Simulation summary

Li2CaSiSTe3 (Cm) by HSE → min. optical phonon freq. at Γ (imag. as negative) 63.73 cm⁻¹
TiNa2TeO6 (Fm-3m) by GGA-PBEsol → formation enthalpy -1.99 eV atom⁻¹
GaIn4NAs4 (I-4) by GGA-PBEsol → Hill shear modulus 31.85 GPa, polycrystalline Young's modulus (Hill) 82.72 GPa, single-crystal elastic constant C11 103.7 GPa, single-crystal elastic constant C12 46.00 GPa, single-crystal elastic constant C13 55.14 GPa, single-crystal elastic constant C33 96.57 GPa
InKSe2 (P-3m1) by GGA-PBEsol → incompressibility 39 GPa
NbSbP2O10 (P4mm), -1.6% biaxial strain in the (001) plane by HISS+SOC → computed electronic band gap 4.69 eV
Zn3Mg2S3Te2 (R3m) by GGA-PBEsol → volume per atom 24.1 Å3/atom
InScY2N4 (P4mm) by SCAN → computed direct gap Eg,dir 0.847 eV
Bi2CeCu3 (P-3m1) by PET-OMat-S (machine-learned potential) → single-crystal elastic constant C11 80.29 GPa, single-crystal elastic constant C12 78.92 GPa, single-crystal elastic constant C13 50.54 GPa, single-crystal elastic constant C33 66.09 GPa, single-crystal elastic constant C44 -93.73 GPa
Cu5InF8 (I-4) by GGA-PBEsol → crystallographic density Dx 5.471 g/cm^3
ZnBa2Ge (Amm2), on the lattice of Ba2SnGe by LDA → D(E) averaged from about 0.2 eV below to about 0.2 eV above EF 0.924 states/eV per atom, average band velocity magnitude at EF 2.071 10⁵ m/s
KAuS2 (P4/mbm) by GGA-PBEsol → min. optical phonon freq. at Γ (imag. as negative) 23.46 cm⁻¹, direction-averaged optical dielectric constant 6.632, κl,avg (300 K) 3.593 W/m-K, κ_lat ⊥ c at room temperature 0.834 W/m-K, κL along the c axis at room temperature 9.112 W/m-K, average κL at room temperature (isotopically pure) 3.640 W/m-K
YPd (Cmcm) by r²SCAN → D(E) averaged from about 0.2 eV below to about 0.2 eV above EF 0.667 states/eV per atom, average band velocity magnitude at EF 5.046 10⁵ m/s